Compound & System & Theory & Energy relative to the R3m structure [meV/atom] \\
\hline
wurtzite SiC & wurtzite starting geometry & PBEsol & 3.21 \\